When the reaction [C5H14NSi]* + HfCl4 → Cl* + [C5H14NSi]HfCl3* at a full inhibitor layer of (dimethylamino)trimethylsilane (bound by SiMe3(NMe2) → SiC5H14N* + ½ H2; 1.9 per nm²) on pristine Ru(0001) (A = 1.57 nm² per cell) is calculated with r2SCAN+rVV10, the transition-state Bader charge of the reacting Ru atom is 0.06 e, the transition-state Bader charge of the reacting N atom is -1.45 e, the transition-state Bader charge of the reacting Hf atom is 2.37 e and the transition-state Bader charge of the reacting Cl atom is -0.63 e.